ordered Mg0.375Zn0.625Te (Pmm2), ordered, space group Pmm2, 58% unlike pairs / DFT (r2SCAN) / energy measured from that of the Pmm2 ordering with an unlike-pair fraction of 54% -1.875 meV atom⁻¹